Simulation summary

Formula, Symmetry, Functional, Calculated Eg [eV]
Na2BaIrO4, #119, DFT-PBEsol, 0.19